DFT results

1. Ge2Ti [No. 70], in the TiSi2 lattice: DFT (r2SCAN) electron-phonon coupling constant λ 0.251, conduction-electron mean free path at 300 K 14.65 nm
2. MgCdHgSnO4 [Cm]: hybrid DFT (HSE06) electronic DOS in a window of about ±0.2 eV centered on the Fermi energy 0.059 states/eV per atom
3. BrI3In2KNa [No. 6]: hybrid DFT (HSE06) calculated E_gap 3.03 eV
4. MgZnCdBeSe4 [I-4]: MACE-MPA-0 (machine-learned potential) min. optical phonon freq. at Γ (imag. as negative) 64.16 cm-1
5. Sn7C [Pmm2], -0.75% uniaxial strain along [001]: DFT-PBEsol electronic DOS in a window of about ±0.2 eV centered on the Fermi energy 0.221 states/eV per atom, strain-induced change in total energy 0.213 meV/atom, uniaxial stress (tension positive) -0.290 GPa
6. D03 AlCu3, under biaxial strain of +2% in the (111) plane: PBEsol+D3(BJ) atomic volume 11.9 Å3/atom
7. CHfN2Zr3 [No. 44]: hybrid DFT (HSE06) calculated E_gap 0.00 eV
8. CdCu2MgO4 [No. 160]: r2SCAN+rVV10 (remark: doubtful: it includes the strain energy of another functional's geometry) E_form -1.24 eV/atom
9. CuPtSr2 [No. 160], in the Sr2NiCu lattice: hybrid DFT (HSE06) electronic DOS in a window of about ±0.2 eV centered on the Fermi energy 0.668 states/eV per atom, average electron speed at the Fermi level 4.481 10⁵ m/s
10. Ba2GaO6V [No. 225]: DFT (LDA) atomic volume 11.9 Å3/atom
11. Pb2Si3 [C2/m]: optPBE-vdW (remark: doubtful: it includes the strain energy of another functional's geometry) E_form 0.36 eV/atom
12. AlNi7 [No. 139], under biaxial strain of +1.5% in the (100) plane: BLYP net magnetization 0.31 μB/atom
13. CaPd2Sn [No. 123]: vdW-DF3-opt2 atomic volume 19.1 Å3/atom
14. Ag2Al2SSe2Te [No. 5]: hybrid DFT (HSE06) atomic volume 25.3 Å3/atom
15. InGa6As7 [R3m], on the lattice of InGa6P7: hybrid DFT (HSE06) calculated direct gap E_g,dir 1.566 eV
16. As2In3Sb [No. 157]: DFT (r2SCAN) (remark: without LO-TO splitting) top zone-centre optical mode 220 cm-1
17. Cs2Mg2O7Si2 [No. 162]: DFT-PBEsol bulk modulus K 109 GPa
18. Br2Cl2Cs2I2S [No. 69]: PET-MAD-S 1.6 (machine-learned potential) E_form -1.11 eV/atom
19. CaMn2Bi2 [P21/m]: hybrid DFT (HSE06) (remark: not the ground state; doubtful: it relaxed to a cell whose proportions differ from the given one's by over 8%) calculated E_gap 0.00 eV
20. Ga5InP7Sc [No. 160]: revPBE0+SOC calculated E_gap 2.37 eV
21. AuLaOS [No. 67]: MACE-MPA-0+D3(BJ) (machine-learned potential) bulk modulus K 85 GPa
22. AuPt [P-6m2]: hybrid DFT (HSE06) (remark: without LO-TO splitting) top zone-centre optical mode 133 cm-1
23. Cu3Ni [No. 47]: DFT (r2SCAN) cell parameter a 2.515 Å, length of lattice vector b 3.516 Å, c lattice constant 5.035 Å, mass per unit volume 9.301 g/cm^3, average nearest-neighbor distance ⟨d_NN⟩ 2.491 Å
24. CaMgTi2O6 [R3]: DFT (LDA) atomic volume 10.7 Å3/atom